formula, space group, case, functional, remark, result
Li2NiO6I, R3, "neutral Li vacancy (6-fold site), 40-atom cell", PBEsol+DMFT, -, largest lasting moment of a d shell in the paramagnet 0.877 μB; largest instantaneous moment of a d shell 1.391 μB
orthorhombic CaFeO3, No. 62, "neutral O vacancy (V_O) (4-fold site), 40-site supercell", PBEsol+DMFT, -, largest lasting moment of a d shell in the paramagnet 4.235 μB; largest instantaneous moment of a d shell 4.324 μB
Fe4Co4PtNi, Amm2, -, PBEsol+DMFT, -, largest lasting moment of a d shell in the paramagnet 2.081 μB; largest instantaneous moment of a d shell 2.516 μB
CaRhSb2, R3m, "(11-20) surface, 4.3 Å film", PBEsol+DMFT, -, largest lasting moment of a d shell in the paramagnet 0.093 μB; largest instantaneous moment of a d shell 1.159 μB; mass enhancement of the quasiparticles 1.051
monoclinic LiCrGe2O6, No. 15, -, PBEsol+DMFT, -, largest lasting moment of a d shell in the paramagnet 2.925 μB; largest instantaneous moment of a d shell 3.058 μB
tetragonal BaMn2Bi2(101) surface, No. 139, 12.9 Å thick film, PBEsol+DMFT, not the ground state, largest lasting moment of a d shell in the paramagnet 3.552 μB; largest instantaneous moment of a d shell 3.688 μB
Ni3In, Pm-3m, "Mn substituting for Ni, 16.7% Mn", PBEsol+DMFT, -, largest lasting moment of a d shell in the paramagnet 3.627 μB; largest instantaneous moment of a d shell 3.756 μB
tetragonal NiCo2S4, No. 141, "Sb atom occupying a Ni lattice site (Sb_Ni), 1/4 substitution", PBEsol+DMFT, -, largest lasting moment of a d shell in the paramagnet 0.131 μB; largest instantaneous moment of a d shell 1.340 μB
tetragonal Ba2CuAuO4, No. 123, -, PBEsol+DMFT, -, largest lasting moment of a d shell in the paramagnet 0.014 μB; largest instantaneous moment of a d shell 0.468 μB
tetragonal HfCoPt2, No. 123, "Au atom occupying a Pt lattice site (Au_Pt), dopant: Au, 25%", PBEsol+DMFT, -, largest lasting moment of a d shell in the paramagnet 0.332 μB; largest instantaneous moment of a d shell 1.442 μB
Co4Ni2Cu, P3m1, -, PBEsol+DMFT, -, largest lasting moment of a d shell in the paramagnet 0.944 μB; largest instantaneous moment of a d shell 1.647 μB
BaRh2Ge2, I4/mmm, -, PBEsol+DMFT, -, largest lasting moment of a d shell in the paramagnet 0.026 μB; largest instantaneous moment of a d shell 1.169 μB; mass enhancement of the quasiparticles 1.045
orthorhombic TiTaRuCo, No. 47, -, PBEsol+DMFT, -, largest lasting moment of a d shell in the paramagnet 0.868 μB; largest instantaneous moment of a d shell 1.589 μB
orthorhombic Ti3InO, No. 63, -, PBEsol+DMFT, -, largest lasting moment of a d shell in the paramagnet 0.260 μB; largest instantaneous moment of a d shell 1.652 μB; mass enhancement of the quasiparticles 1.313
Rh2CoSb, I4/mmm, "Cu substituting for Co, 1 in 8", PBEsol+DMFT, -, largest lasting moment of a d shell in the paramagnet 1.749 μB; largest instantaneous moment of a d shell 1.920 μB
cubic Co4N, No. 221, "Sn atom occupying a Co lattice site (Sn_Co) (12-fold site), 1/32 substitution", PBEsol+DMFT, -, largest lasting moment of a d shell in the paramagnet 1.788 μB; largest instantaneous moment of a d shell 1.939 μB
trigonal Mo2V2S7Se, No. 156, "Sc atom occupying a Mo lattice site (Sc_Mo) (site 1 of 2), 1/6 substitution", PBEsol+DMFT, -, largest lasting moment of a d shell in the paramagnet 0.572 μB; largest instantaneous moment of a d shell 1.856 μB
VTe5, Cmcm, "sheet, 2 layers", PBEsol+DMFT, -, largest lasting moment of a d shell in the paramagnet 1.457 μB; largest instantaneous moment of a d shell 2.171 μB
hexagonal Ti2Sn, No. 194, -, PBEsol+DMFT, -, largest lasting moment of a d shell in the paramagnet 0.216 μB; largest instantaneous moment of a d shell 1.696 μB; mass enhancement of the quasiparticles 1.266
Fe4Pt5Ni, P4/mmm, -, PBEsol+DMFT, -, largest lasting moment of a d shell in the paramagnet 2.664 μB; largest instantaneous moment of a d shell 2.872 μB
CrIr4, I4/m, "(001) surface, 9.4 Å film", PBEsol+DMFT, -, largest lasting moment of a d shell in the paramagnet 3.852 μB; largest instantaneous moment of a d shell 4.033 μB
monoclinic Cu2Ni5, No. 12, -, PBEsol+DMFT, -, largest lasting moment of a d shell in the paramagnet 0.311 μB; largest instantaneous moment of a d shell 1.024 μB; mass enhancement of the quasiparticles 2.247
rhombohedral PdPbF6, No. 166, -, PBEsol+DMFT, -, largest lasting moment of a d shell in the paramagnet 0.040 μB; largest instantaneous moment of a d shell 1.018 μB
Ta3NbC2N2, P-6m2, "(11-20) surface, 4.5 Å film", PBEsol+DMFT, -, largest lasting moment of a d shell in the paramagnet 0.181 μB; largest instantaneous moment of a d shell 1.693 μB; mass enhancement of the quasiparticles 1.037
triclinic Zr2Ti3CrN6, No. 2, "Sc atom occupying a Zr lattice site (Sc_Zr), 1/4 substitution", PBEsol+DMFT, -, largest lasting moment of a d shell in the paramagnet 2.121 μB; largest instantaneous moment of a d shell 2.581 μB
tetragonal SmTiGe, No. 139, -, PBEsol+DMFT, -, largest lasting moment of a d shell in the paramagnet 0.471 μB; largest instantaneous moment of a d shell 1.680 μB; mass enhancement of the quasiparticles 1.255
trigonal Ta2NbB6, No. 162, "Zr atom occupying a Ta lattice site (Zr_Ta), 1/6 substitution", PBEsol+DMFT, -, largest lasting moment of a d shell in the paramagnet 0.056 μB; largest instantaneous moment of a d shell 1.677 μB
HfPdTe4, P-3m1, "Cl substituting for Te (next to 3 Pd), 1 in 16", PBEsol+DMFT, -, largest lasting moment of a d shell in the paramagnet 0.040 μB; largest instantaneous moment of a d shell 0.849 μB
monoclinic CoSI, No. 12, "two-dimensional (2D) nanosheet, 1-layer", PBEsol+DMFT, -, largest lasting moment of a d shell in the paramagnet 0.019 μB; largest instantaneous moment of a d shell 1.321 μB
tetragonal SrCuCrAs2, No. 119, "Ba atom occupying a Sr lattice site (Ba_Sr), 1/5 substitution", PBEsol+DMFT, -, largest lasting moment of a d shell in the paramagnet 3.203 μB; largest instantaneous moment of a d shell 3.540 μB
monoclinic Ti5O2(001) surface, No. 15, 5.4 Å thick film, PBEsol+DMFT, -, largest lasting moment of a d shell in the paramagnet 0.279 μB; largest instantaneous moment of a d shell 1.669 μB; mass enhancement of the quasiparticles 1.264
tetragonal PdNi5Se8, No. 119, "neutral Se on the Ni site (Se_Ni) (6-fold site), 28-site supercell", PBEsol+DMFT, -, largest lasting moment of a d shell in the paramagnet 0.163 μB; largest instantaneous moment of a d shell 1.091 μB